Relaxed structures from a DFT study of an ordered monolayer of the amine C6H7N (R-NH2 → RNH2*, R = phenyl) on bare tetragonal SrTiO3(001), TiO2-ended

They can include metastable forms, forms that only their symmetry keeps from distorting, and reference structures, such as a clean host or a free molecule. Many lattices were held, and may come from another functional. Learned potentials proposed many of the starting structures, and made any amorphous part.

A slab (18 C, 21 H, 3 N, 32 O, 8 Sr and 12 Ti atoms), relaxed in rev-vdW-DF2 with the first 20 atoms held:
94
Lattice="5.5023 0 0 0 11.0046 0 0 0 36" pbc="T T F"
O 1.368 1.44 1.019
O 4.113 1.425 1.011
O 1.376 4.192 1.007
O 4.133 4.176 1
O 1.368 6.943 1.019
O 4.113 6.927 1.011
O 1.376 9.694 1.007
O 4.133 9.678 1
Ti 2.747 2.672 1.094
Ti 5.495 5.42 1.092
Ti 2.747 8.175 1.094
Ti 5.495 10.922 1.092
Sr 5.501 2.709 2.84
Sr 2.739 5.46 2.839
Sr 5.501 8.211 2.84
Sr 2.739 10.963 2.839
O 5.492 0.015 2.94
O 2.755 2.787 2.94
O 5.492 5.518 2.94
O 2.755 8.289 2.94
O 1.543 1.234 4.852
O 4.293 1.535 4.851
Ti 2.691 2.71 4.936
Ti 5.432 5.497 4.942
O 1.541 6.733 4.864
O 4.296 7.04 4.883
Ti 2.691 8.204 4.936
Ti 5.432 11.002 4.886
O 1.258 3.998 4.973
O 4.007 4.28 4.97
O 1.263 9.503 4.969
O 4.012 9.774 4.963
O 0.005 0.153 6.837
O 2.799 2.648 6.887
O 0.02 5.607 6.909
O 2.753 8.131 6.9
Sr 2.694 10.983 6.918
Sr 5.427 2.782 6.953
Sr 2.667 5.474 6.967
Sr 5.451 8.229 6.956
O 1.369 9.631 8.716
O 4.161 9.652 8.673
Ti 5.426 11.002 8.662
Ti 2.621 2.733 8.812
O 1.381 4.081 8.757
O 4.12 4.153 8.787
Ti 5.353 5.499 8.843
Ti 2.661 8.23 8.812
O 1.456 1.318 8.876
O 4.228 1.375 8.972
O 1.449 6.876 8.987
O 4.182 6.916 8.969
H 2.531 10.087 10.379
H 3.646 1.833 10.75
H 0.64 1.515 10.903
H 0.981 6.083 11.028
N 2.865 9.313 10.977
N 3.044 2.609 11.097
H 0.959 4.437 11.056
N 0.35 5.265 11.055
H 3.389 6.245 11.126
H 0.411 8.31 11.115
H 3.855 9.476 11.179
H 3.679 3.367 11.372
C 0.96 1.62 11.943
C 3.727 5.898 12.109
C 0.807 8.61 12.094
C 2.202 2.213 12.196
C 4.993 5.313 12.214
C 2.086 9.178 12.168
H 4.694 0.739 12.798
C 0.158 1.205 13.006
H 1.983 6.566 13.193
H 4.612 7.917 13.221
C 2.953 6.073 13.26
C 0.088 8.389 13.271
C 2.598 9.564 13.412
C 2.606 2.422 13.521
H 0.91 4.347 13.524
C 5.441 4.839 13.453
H 3.578 10.041 13.466
H 3.566 2.901 13.719
C 0.563 1.402 14.327
C 3.424 5.658 14.507
C 0.619 8.731 14.517
C 1.787 2.024 14.579
C 4.664 5.022 14.598
C 1.877 9.328 14.582
H 5.427 1.078 15.153
H 2.814 5.818 15.4
H 0.046 8.531 15.426
H 2.302 9.625 15.545
H 2.116 2.2 15.608
H 5.036 4.664 15.562

A slab (18 C, 21 H, 3 N, 32 O, 8 Sr and 12 Ti atoms), relaxed in rev-vdW-DF2 with the first 20 atoms held:
94
Lattice="5.5023 0 0 0 11.0046 0 0 0 36" pbc="T T F"
O 1.368 1.44 1.019
O 4.113 1.425 1.011
O 1.376 4.192 1.007
O 4.133 4.176 1
O 1.368 6.943 1.019
O 4.113 6.927 1.011
O 1.376 9.694 1.007
O 4.133 9.678 1
Ti 2.747 2.672 1.094
Ti 5.495 5.42 1.092
Ti 2.747 8.175 1.094
Ti 5.495 10.922 1.092
Sr 5.501 2.709 2.84
Sr 2.739 5.46 2.839
Sr 5.501 8.211 2.84
Sr 2.739 10.963 2.839
O 5.492 0.015 2.94
O 2.755 2.787 2.94
O 5.492 5.518 2.94
O 2.755 8.289 2.94
O 1.556 1.224 4.869
O 4.306 1.548 4.88
Ti 2.69 2.715 4.892
O 1.253 3.978 4.935
O 1.553 6.728 4.891
O 4.305 7.047 4.9
Ti 2.689 8.209 4.95
O 4 9.797 4.939
Ti 5.434 10.993 4.892
O 3.994 4.28 4.965
Ti 5.43 5.499 4.956
O 1.244 9.499 4.958
O 0.003 0.108 6.875
O 2.761 2.657 6.882
Sr 5.452 2.793 6.94
O 0.03 5.536 6.893
O 2.782 8.22 6.889
Sr 2.699 10.954 6.941
Sr 2.677 5.499 6.992
Sr 5.431 8.234 6.988
Ti 5.432 0.026 8.709
Ti 2.672 2.719 8.719
O 1.426 4.089 8.822
O 4.145 4.121 8.811
Ti 2.609 8.234 8.838
O 1.395 9.636 8.779
O 4.179 9.674 8.818
O 1.456 1.333 8.938
Ti 5.359 5.507 8.857
O 1.392 6.887 8.865
O 4.143 6.872 8.858
O 4.219 1.428 8.958
H 5.469 2.09 10.581
H 3.503 9.381 10.817
H 0.554 4.354 10.995
H 0.57 9.47 10.994
H 3.261 4.457 11.107
N 0.246 5.347 11.075
N 3.042 8.486 11.055
H 3.388 1.127 11.229
H 1.082 5.923 11.232
H 3.799 7.823 11.269
N 0.254 2.342 11.536
H 1.243 2.144 11.695
C 0.899 9.232 12.01
C 3.594 4.799 12.092
C 4.857 5.387 12.204
C 2.157 8.645 12.182
C 3.671 1.299 12.275
C 4.915 1.898 12.561
H 4.649 10.009 13.001
H 1.891 0.391 13.083
H 1.846 4.12 13.148
C 0.108 9.51 13.126
C 2.815 4.615 13.234
C 2.842 0.876 13.315
C 5.29 5.873 13.442
H 0.761 6.359 13.523
C 2.577 8.272 13.462
H 3.548 7.793 13.59
C 5.285 2.066 13.907
H 0.74 2.535 14.147
C 0.545 9.175 14.411
C 3.268 5.044 14.483
C 4.498 5.696 14.578
C 1.774 8.536 14.573
C 3.221 1.036 14.651
C 4.451 1.634 14.935
H 5.42 9.41 15.274
H 2.656 4.877 15.373
H 2.563 0.693 15.453
H 4.856 6.064 15.544
H 2.124 8.248 15.568
H 4.766 1.775 15.972

A slab (18 C, 21 H, 3 N, 32 O, 8 Sr and 12 Ti atoms), relaxed in rev-vdW-DF2 with the first 20 atoms held:
94
Lattice="-5.5023 5.5023 0 -5.5023 -5.5023 0 0 0 36" pbc="T T F"
O -6.892 -4.077 1.011
O -4.134 -4.062 1.019
O -9.629 -1.311 1.007
O -6.871 -1.326 1
O -4.126 -1.31 1.007
O -1.369 -1.326 1
O -6.892 1.425 1.011
O -4.134 1.44 1.019
Ti -5.509 -0.082 1.092
Ti -8.258 2.672 1.094
Ti -2.755 2.672 1.094
Ti -5.51 5.42 1.092
Sr -5.503 -2.794 2.84
Sr -8.266 -0.042 2.839
Sr -2.763 -0.042 2.839
Sr -5.503 2.709 2.84
O -5.512 -5.487 2.94
O -8.249 -2.715 2.94
O -2.747 -2.715 2.94
O -5.512 0.015 2.94
O -4.282 3.992 4.841
O -4.275 -1.508 4.873
O -7.026 -1.226 4.943
O -1.517 -1.22 4.932
Ti -5.51 -0.045 4.925
O -3.992 1.246 4.882
O -9.494 1.253 4.901
Ti -8.263 2.717 4.933
Ti -2.756 2.711 4.893
Ti -5.494 5.446 4.939
O -6.758 -3.973 4.978
O -6.746 1.52 4.952
O -2.789 -2.697 6.887
O -10.905 -0.052 6.892
O -5.419 -0.031 6.888
Sr -2.75 -0.023 6.933
Sr -5.541 2.745 6.928
O -2.904 2.821 6.865
Sr -5.487 -2.765 6.951
Sr -8.261 0.018 6.974
O -1.424 1.374 8.647
Ti -8.208 -2.759 8.688
O -6.885 1.326 8.722
O -4.133 -4.056 8.843
Ti -2.866 -2.711 8.825
O -6.869 -1.439 8.776
Ti -5.51 0.108 8.784
O -6.831 4.119 8.811
Ti -5.508 5.382 8.827
O -4.074 -1.338 8.918
O -4.176 1.414 8.89
O -9.603 -1.328 8.995
H -5.214 -3.961 10.494
H -5.929 -1.511 10.515
H -2.613 0.696 10.476
H -6.601 2.5 10.634
N -5.508 -4.799 11.03
H -7.776 1.418 11.007
N -7.556 2.425 11.009
H -8.285 -0.983 11.113
N -5.619 -0.732 11.118
H -4.634 -0.846 11.371
H -10.17 0.4 11.533
C -2.39 1.038 11.488
C -1.07 1.026 11.949
H -4.429 1.503 11.936
C -7.865 -0.704 12.087
C -6.476 -0.548 12.233
C -3.412 1.465 12.333
C -7.622 2.93 12.344
H -4.252 -2.804 12.494
H -5.506 3.289 12.469
C -3.338 -2.531 13.023
C -6.455 3.319 13.01
H -9.765 -0.697 13.099
C -8.692 -0.524 13.196
C -6.309 -4.15 13.285
C -5.959 -0.203 13.489
H -4.881 -0.106 13.613
H -5.29 -4.203 13.67
C -3.149 1.816 13.658
C -1.844 1.737 14.136
H -3.96 2.139 14.316
C -6.504 3.702 14.349
C -3.382 -2.168 14.37
C -8.179 -0.159 14.442
C -6.802 0.001 14.58
H -4.341 -2.164 14.893
H -5.585 3.999 14.862
C -2.213 -1.808 15.042
H -7.124 -3.511 15.176
H -8.847 -0.004 15.294
H -6.372 0.283 15.545
H -2.249 -1.52 16.094

A slab (18 C, 21 H, 3 N, 32 O, 8 Sr and 12 Ti atoms), relaxed in rev-vdW-DF2 with the first 20 atoms held:
94
Lattice="-5.5023 5.5023 0 -5.5023 -5.5023 0 0 0 36" pbc="T T F"
O -6.892 -4.077 1.011
O -4.134 -4.062 1.019
O -9.629 -1.311 1.007
O -6.871 -1.326 1
O -4.126 -1.31 1.007
O -1.369 -1.326 1
O -6.892 1.425 1.011
O -4.134 1.44 1.019
Ti -5.509 -0.082 1.092
Ti -8.258 2.672 1.094
Ti -2.755 2.672 1.094
Ti -5.51 5.42 1.092
Sr -5.503 -2.794 2.84
Sr -8.266 -0.042 2.839
Sr -2.763 -0.042 2.839
Sr -5.503 2.709 2.84
O -5.512 -5.487 2.94
O -8.249 -2.715 2.94
O -2.747 -2.715 2.94
O -5.512 0.015 2.94
O -6.715 -3.973 4.887
Ti -2.803 -2.775 4.935
O -4.266 -1.519 4.903
O -7.015 -1.216 4.913
Ti -5.558 -0.021 4.894
Ti -0.049 -0.007 4.932
O -9.463 1.233 4.886
O -3.971 1.23 4.905
O -6.721 1.526 4.938
Ti -2.797 2.722 4.929
O -4.262 3.986 4.936
O -1.509 -1.226 4.959
O -5.472 -5.431 6.885
O -8.188 -2.778 6.867
O -2.796 -2.757 6.911
O -5.472 -0.045 6.875
Sr -5.552 -2.767 6.959
Sr -8.305 0.004 6.956
Sr -2.784 -0.009 6.959
Sr -5.561 2.768 6.953
O -9.594 -1.374 8.743
Ti -5.571 -0.011 8.713
Ti -2.863 -2.758 8.83
Ti -0.122 0.009 8.804
O -6.826 1.365 8.817
O -4.113 1.387 8.794
Ti -2.872 2.771 8.776
O -6.836 4.131 8.785
O -6.845 -4.14 8.871
O -6.836 -1.373 8.865
O -4.082 -1.354 8.931
O -9.583 1.385 8.921
H -6.644 2.637 10.542
H -3.143 0.137 10.678
H -9.566 0.196 10.707
H -7.111 -3.234 10.791
N -8.026 -2.815 11.023
N -10.433 -0.254 11.04
H -7.087 0.241 11.099
N -7.475 2.856 11.111
H -4.78 4.236 11.076
H -7.87 -1.862 11.357
H -1.972 -1.652 11.353
H -4.953 -3.187 11.677
C -3.451 0.527 11.653
C -3.239 1.88 11.955
C -7.357 0.628 12.088
C -7.588 2 12.24
C -5.378 -5.212 12.272
H -4.271 -1.328 12.329
C -5.332 -3.83 12.48
C -4.085 -0.284 12.588
H -7.216 -1.267 13.085
H -5.866 3.881 13.139
C -7.463 -0.212 13.191
C -3.723 2.408 13.155
C -5.855 4.961 13.29
H -3.597 3.466 13.379
C -7.924 2.495 13.509
H -2.597 -1.941 13.641
C -5.732 -3.308 13.708
C -4.485 0.22 13.829
H -5.647 -2.237 13.888
C -4.335 1.576 14.094
C -7.834 0.27 14.447
C -0.781 -0.007 14.503
H -4.947 -0.429 14.576
C -8.059 1.636 14.599
C -6.215 -4.134 14.723
H -4.688 1.998 15.039
H -1.154 -0.675 15.284
H -7.928 -0.411 15.297
H -8.347 2.045 15.571
H -6.534 -3.707 15.677

A slab (6 C, 7 H, 1 N, 16 O, 4 Sr and 6 Ti atoms), relaxed in rev-vdW-DF2 with the first 10 atoms held:
40
Lattice="5.5023 0 0 0 5.5023 0 0 0 36" pbc="T T F"
O 1.368 1.44 1.019
O 4.113 1.425 1.011
O 1.376 4.192 1.007
O 4.133 4.176 1
Ti 2.747 2.672 1.094
Ti 5.495 5.42 1.092
Sr 5.501 2.709 2.84
Sr 2.739 5.46 2.839
O 5.492 0.015 2.94
O 2.755 2.787 2.94
O 4.286 1.557 4.903
Ti 2.754 2.687 4.938
O 1.227 4.012 4.929
O 3.964 4.316 4.874
Ti 5.466 5.429 4.903
O 1.518 1.262 4.956
O 2.844 2.8 6.885
O 5.434 5.456 6.885
Sr 5.48 2.723 6.973
Sr 2.716 5.481 6.951
O 1.407 1.389 8.707
Ti 5.413 5.487 8.743
Ti 2.667 2.762 8.803
O 1.433 4.137 8.823
O 4.17 1.341 8.875
O 4.191 4.099 8.948
H 2.253 5.445 10.536
H 3.777 1.9 10.934
N 2.92 2.429 11.149
C 1.635 0.374 11.326
H 0.275 4.215 11.369
H 3.152 3.302 11.629
C 1.923 1.661 11.808
C 0.511 5.194 11.795
C 5.205 0.25 12.796
C 1.158 2.19 12.852
H 4.32 5.223 13.158
C 0.051 1.486 13.34
H 1.409 3.168 13.27
H 4.955 1.919 14.146

A slab (6 C, 7 H, 1 N, 16 O, 4 Sr and 6 Ti atoms), relaxed in rev-vdW-DF2 with the first 10 atoms held:
40
Lattice="5.5023 0 0 0 5.5023 0 0 0 36" pbc="T T F"
O 1.368 1.44 1.019
O 4.113 1.425 1.011
O 1.376 4.192 1.007
O 4.133 4.176 1
Ti 2.747 2.672 1.094
Ti 5.495 5.42 1.092
Sr 5.501 2.709 2.84
Sr 2.739 5.46 2.839
O 5.492 0.015 2.94
O 2.755 2.787 2.94
O 4.274 1.562 4.907
Ti 2.779 2.69 4.904
O 1.215 4.004 4.919
O 3.95 4.316 4.874
Ti 5.491 5.421 4.937
O 1.514 1.265 4.961
Sr 0.035 2.709 6.949
O 2.809 2.818 6.882
O 5.413 5.458 6.887
Sr 2.773 5.481 6.976
O 1.328 1.369 8.709
Ti 2.836 2.738 8.739
O 1.34 4.123 8.836
Ti 0.083 5.461 8.807
O 4.06 1.375 8.857
O 4.088 4.118 8.951
H 0.582 2.818 10.569
H 4.495 0.911 10.897
N 5.322 0.344 11.137
C 1.173 2.352 11.361
H 2.579 3.971 11.463
H 5.034 4.991 11.619
C 0.832 1.068 11.818
C 2.304 2.992 11.868
C 1.557 0.5 12.87
C 3.071 2.396 12.879
H 3.961 2.895 13.272
H 1.267 5.027 13.267
C 2.672 1.163 13.396
H 3.236 0.701 14.21

A slab (6 C, 7 H, 1 N, 16 O, 4 Sr and 6 Ti atoms), relaxed in rev-vdW-DF2 with the first 10 atoms held:
40
Lattice="5.5023 0 0 0 5.5023 0 0 0 36" pbc="T T F"
O 1.368 1.44 1.019
O 4.113 1.425 1.011
O 1.376 4.192 1.007
O 4.133 4.176 1
Ti 2.747 2.672 1.094
Ti 5.495 5.42 1.092
Sr 5.501 2.709 2.84
Sr 2.739 5.46 2.839
O 5.492 0.015 2.94
O 2.755 2.787 2.94
O 4.276 1.565 4.933
Ti 2.765 2.684 4.9
O 1.21 3.998 4.889
O 3.949 4.324 4.881
Ti 5.486 5.41 4.941
O 1.521 1.264 4.961
Sr 0.013 2.691 6.948
O 2.782 2.871 6.874
O 5.472 5.438 6.895
Sr 2.763 5.472 6.979
O 1.375 1.431 8.711
Ti 2.759 2.68 8.717
O 4.109 1.433 8.79
Ti 0.026 5.384 8.829
O 1.402 4.172 8.922
O 4.14 4.162 8.965
H 4.805 1.346 10.704
H 1.181 2.876 10.894
N 5.368 0.557 11.055
H 4.744 5.398 11.524
C 1.6 2.181 11.631
C 0.969 0.946 11.852
H 3.226 3.479 12.168
C 2.741 2.519 12.363
C 1.461 0.094 12.847
H 0.962 4.641 13.033
C 3.244 1.661 13.346
C 2.588 0.452 13.59
H 4.135 1.932 13.915
H 2.954 5.278 14.367

A slab (16 O, 4 Sr and 6 Ti atoms), relaxed in rev-vdW-DF2 with the first 10 atoms held:
26
Lattice="5.5023 0 0 0 5.5023 0 0 0 36" pbc="T T F"
O 1.368 1.44 1.019
O 4.113 1.425 1.011
O 1.376 4.192 1.007
O 4.133 4.176 1
Ti 2.747 2.672 1.094
Ti 5.495 5.42 1.092
Sr 5.501 2.709 2.84
Sr 2.739 5.46 2.839
O 5.492 0.015 2.94
O 2.755 2.787 2.94
O 1.527 1.251 4.899
O 4.284 1.574 4.913
Ti 2.763 2.673 4.913
O 1.207 4.001 4.915
O 3.953 4.326 4.924
Ti 5.49 5.424 4.913
O 5.49 0.024 6.885
O 2.73 2.753 6.885
Sr 0.013 2.733 6.994
Sr 2.758 5.483 6.993
Ti 2.804 2.741 8.75
Ti 0.053 5.498 8.75
O 4.055 1.363 8.84
O 1.332 4.141 8.832
O 4.084 4.119 8.829
O 1.305 1.395 8.851

A slab (12 C, 14 H, 2 N, 48 O, 12 Sr and 18 Ti atoms), relaxed in rev-vdW-DF2 with the first 30 atoms held:
106
Lattice="-5.5023 11.0046 0 -5.5023 -5.5023 0 0 0 36" pbc="T T F"
O -4.134 -4.062 1.019
O -6.871 -1.326 1
O -4.126 -1.311 1.007
O -1.369 -1.326 1
O -6.892 1.425 1.011
O -4.134 1.44 1.019
O -1.39 1.425 1.011
O -9.629 4.192 1.007
O -6.871 4.176 1
O -4.126 4.192 1.007
O -6.892 6.927 1.011
O -4.134 6.943 1.019
Ti -5.51 -0.082 1.092
Ti -8.258 2.672 1.094
Ti -2.755 2.672 1.094
Ti -5.51 5.42 1.092
Ti -8.258 8.175 1.094
Ti -5.51 10.922 1.092
Sr -5.503 -2.794 2.84
Sr -2.763 -0.042 2.839
Sr -5.503 2.709 2.84
Sr -8.266 5.46 2.839
Sr -2.763 5.46 2.839
Sr -5.503 8.211 2.84
O -2.747 -2.715 2.94
O -5.512 0.015 2.94
O -0.01 0.015 2.94
O -8.249 2.787 2.94
O -2.747 2.787 2.94
O -5.512 5.518 2.94
O -4.276 -1.499 4.904
O -1.525 -1.203 4.926
Ti -5.535 -0.052 4.907
O -3.97 1.242 4.883
O -6.714 1.552 4.923
O -1.223 1.551 4.935
Ti -8.278 2.688 4.909
Ti -2.776 2.692 4.914
O -9.766 3.99 4.892
O -4.275 3.998 4.902
Ti -5.529 5.45 4.938
O -3.962 6.743 4.866
O -9.473 6.755 4.894
O -6.726 7.061 4.921
Ti -8.267 8.197 4.898
Ti -5.529 10.948 4.937
O -7.025 -1.201 4.952
O -7.022 4.297 4.969
O -2.769 -2.72 6.883
O -5.451 0.03 6.895
O -8.305 2.712 6.892
O -2.808 2.751 6.882
O -10.943 5.475 6.868
O -5.433 5.568 6.88
Sr -5.535 -2.776 6.959
Sr -2.765 -0.006 6.969
Sr -5.529 2.754 6.974
Sr -8.294 5.481 6.981
Sr -2.796 5.485 6.995
Sr -5.525 8.253 6.975
Ti -2.833 -2.742 8.729
Ti -5.557 -0.014 8.743
O -1.358 1.35 8.714
O -6.828 4.127 8.716
O -4.108 -4.092 8.829
O -6.819 -1.399 8.806
Ti -0.064 -0.008 8.803
Ti -8.323 2.737 8.757
Ti -2.819 2.741 8.754
Ti -5.598 5.529 8.799
O -6.828 9.61 8.839
O -4.068 -1.34 8.912
O -6.851 1.361 8.872
O -4.108 1.393 8.918
O -9.559 4.146 8.888
O -4.061 4.133 8.863
O -6.875 6.881 8.863
O -4.107 6.902 8.906
H -5.868 2.692 10.803
H -4.496 4.745 10.934
N -5.56 -5.36 11.086
N -5.36 5.282 11.081
H -2.672 0.586 11.333
H -10.074 5.538 11.337
H -6.073 10.299 11.339
C -6.561 3.203 11.477
H -5.161 6.208 11.466
C -6.159 -4.167 11.585
C -2.054 1.433 11.648
C -6.402 4.574 11.732
H -4.283 -3.134 11.828
H -7.758 1.452 11.804
C -5.371 -3.063 11.914
C -7.643 2.516 12.029
C -2.648 2.626 12.064
H -3.738 2.679 12.137
C -5.972 -1.869 12.317
C -7.361 -1.771 12.403
C -7.326 5.242 12.542
H -5.345 -1.01 12.571
H -7.827 -0.842 12.738
H -7.205 6.312 12.736
C -8.567 3.18 12.845
C -8.399 4.542 13.103
H -9.402 2.636 13.294
H -9.101 5.068 13.756

A slab (12 C, 14 H, 2 N, 48 O, 12 Sr and 18 Ti atoms), relaxed in rev-vdW-DF2 with the first 30 atoms held:
106
Lattice="-5.5023 11.0046 0 -5.5023 -5.5023 0 0 0 36" pbc="T T F"
O -4.134 -4.062 1.019
O -6.871 -1.326 1
O -4.126 -1.311 1.007
O -1.369 -1.326 1
O -6.892 1.425 1.011
O -4.134 1.44 1.019
O -1.39 1.425 1.011
O -9.629 4.192 1.007
O -6.871 4.176 1
O -4.126 4.192 1.007
O -6.892 6.927 1.011
O -4.134 6.943 1.019
Ti -5.51 -0.082 1.092
Ti -8.258 2.672 1.094
Ti -2.755 2.672 1.094
Ti -5.51 5.42 1.092
Ti -8.258 8.175 1.094
Ti -5.51 10.922 1.092
Sr -5.503 -2.794 2.84
Sr -2.763 -0.042 2.839
Sr -5.503 2.709 2.84
Sr -8.266 5.46 2.839
Sr -2.763 5.46 2.839
Sr -5.503 8.211 2.84
O -2.747 -2.715 2.94
O -5.512 0.015 2.94
O -0.01 0.015 2.94
O -8.249 2.787 2.94
O -2.747 2.787 2.94
O -5.512 5.518 2.94
O -4.277 -1.498 4.932
O -7.031 -1.2 4.919
O -1.536 -1.197 4.875
Ti -5.538 -0.059 4.906
O -3.972 1.246 4.905
O -6.715 1.556 4.906
O -1.222 1.556 4.907
Ti -8.257 2.695 4.911
Ti -2.766 2.687 4.899
O -9.771 3.998 4.921
O -4.27 4 4.924
O -7.033 4.303 4.892
Ti -5.538 5.442 4.943
O -9.475 6.759 4.946
O -3.968 6.754 4.943
O -6.717 7.056 4.908
Ti -8.25 8.198 4.913
Ti -5.534 10.94 4.939
O -5.513 0.02 6.883
O -0.047 -0.044 6.878
O -2.736 2.744 6.884
O -8.189 2.799 6.888
O -5.541 5.472 6.896
O -8.165 8.308 6.879
Sr -5.524 -2.79 6.958
Sr -2.768 -0.029 6.958
Sr -5.522 2.751 6.999
Sr -8.295 5.472 6.967
Sr -2.804 5.474 6.983
Sr -5.519 8.235 6.984
Ti -2.84 -2.757 8.742
Ti -5.558 -0.013 8.731
Ti -8.313 2.735 8.748
Ti -2.799 2.729 8.733
O -9.602 6.888 8.667
O -4.108 6.889 8.727
O -4.088 -1.371 8.806
Ti -0.088 -0.027 8.818
Ti -5.609 5.516 8.828
O -6.828 -1.388 8.87
O -6.849 1.363 8.863
O -4.099 1.368 8.861
O -1.351 1.366 8.864
O -9.568 4.126 8.864
O -6.828 4.113 8.922
O -4.053 4.112 8.865
O -6.868 6.871 8.895
O -6.833 9.614 8.907
H -8.077 0.423 10.742
H -4.556 4.545 10.873
N -5.138 5.358 11.12
N -10.774 5.654 11.097
H -8.222 6.402 11.119
H -10.125 4.876 11.265
C -8.578 1.112 11.427
C -4.781 -4.089 11.534
H -0.689 -0.076 11.483
C -8.906 7.184 11.463
H -5.987 5.071 11.612
H -6.852 2.368 11.658
C -4.426 6.412 11.749
H -7.361 8.666 11.676
C -2.929 -2.54 11.764
C -5.662 -3.08 11.921
C -7.899 2.219 11.939
H -1.234 2.218 11.95
C -3.816 -1.527 12.149
C -5.179 -1.806 12.232
H -3.447 -0.522 12.365
H -5.883 -1.024 12.529
C -5.071 7.296 12.619
C -8.55 3.121 12.791
H -6.117 7.127 12.89
C -4.38 8.395 13.139
H -8.015 3.979 13.208
H -4.891 9.072 13.829

A slab (12 C, 14 H, 2 N, 48 O, 12 Sr and 18 Ti atoms), relaxed in rev-vdW-DF2 with the first 30 atoms held:
106
Lattice="-5.5023 11.0046 0 -5.5023 -5.5023 0 0 0 36" pbc="T T F"
O -4.134 -4.062 1.019
O -6.871 -1.326 1
O -4.126 -1.311 1.007
O -1.369 -1.326 1
O -6.892 1.425 1.011
O -4.134 1.44 1.019
O -1.39 1.425 1.011
O -9.629 4.192 1.007
O -6.871 4.176 1
O -4.126 4.192 1.007
O -6.892 6.927 1.011
O -4.134 6.943 1.019
Ti -5.51 -0.082 1.092
Ti -8.258 2.672 1.094
Ti -2.755 2.672 1.094
Ti -5.51 5.42 1.092
Ti -8.258 8.175 1.094
Ti -5.51 10.922 1.092
Sr -5.503 -2.794 2.84
Sr -2.763 -0.042 2.839
Sr -5.503 2.709 2.84
Sr -8.266 5.46 2.839
Sr -2.763 5.46 2.839
Sr -5.503 8.211 2.84
O -2.747 -2.715 2.94
O -5.512 0.015 2.94
O -0.01 0.015 2.94
O -8.249 2.787 2.94
O -2.747 2.787 2.94
O -5.512 5.518 2.94
O -4.275 -1.498 4.94
O -7.028 -1.197 4.924
O -1.532 -1.196 4.915
Ti -5.528 -0.063 4.9
O -3.972 1.244 4.904
O -6.711 1.551 4.891
O -1.211 1.557 4.879
Ti -8.251 2.675 4.95
Ti -2.749 2.675 4.943
O -7.029 4.305 4.921
Ti -5.528 5.439 4.908
O -3.976 6.749 4.902
O -9.473 6.751 4.914
O -6.723 7.067 4.88
Ti -8.252 8.18 4.905
Ti -5.534 10.942 4.909
O -9.779 4.011 4.956
O -4.279 4.011 4.961
O -5.519 0.044 6.891
O -0.061 0.06 6.883
O -8.216 2.714 6.89
O -2.708 2.717 6.882
O -5.561 5.594 6.88
O -8.216 8.253 6.888
Sr -5.525 -2.789 6.984
Sr -2.766 -0.036 6.971
Sr -5.523 2.716 6.986
Sr -8.278 5.443 6.963
Sr -2.772 5.45 6.968
Sr -5.495 8.224 6.978
Ti -5.52 -0.067 8.737
O -9.632 4.16 8.728
O -4.132 4.162 8.708
Ti -5.538 5.435 8.733
Ti -8.254 8.198 8.738
Ti -5.515 10.946 8.742
O -4.138 -4.081 8.812
O -6.859 -1.334 8.848
O -1.366 -1.348 8.842
Ti -2.789 2.648 8.816
Ti -8.29 2.652 8.841
O -6.863 4.165 8.825
O -4.114 -1.331 8.855
O -6.886 1.396 8.936
O -4.147 1.411 8.86
O -1.386 1.401 8.9
O -6.896 6.908 8.937
O -4.139 6.907 8.865
H -8.458 5.61 10.594
H -3.394 5.522 10.748
H -7.306 -1.865 10.909
H -7.189 3.442 11.023
N -8.126 3.027 11.114
N -2.603 3.018 11.092
C -9.108 5.245 11.392
H -2.292 2.137 11.508
C -4.007 4.973 11.469
H -8.034 2.126 11.593
H -4.604 -3.875 11.656
H -5.421 6.575 11.743
C -3.683 3.64 11.771
C -9.028 3.904 11.793
C -5.145 5.555 12.028
C -10.041 6.091 11.994
C -4.479 2.919 12.665
C -9.85 3.436 12.821
H -4.229 1.879 12.897
C -5.937 4.84 12.936
C -10.885 5.617 13.006
H -4.261 7.902 13.159
C -5.59 3.527 13.257
H -6.823 5.301 13.376
C -5.278 9.792 13.421
H -0.605 0.782 13.48
H -6.198 2.961 13.968
H -5.917 9.413 14.221
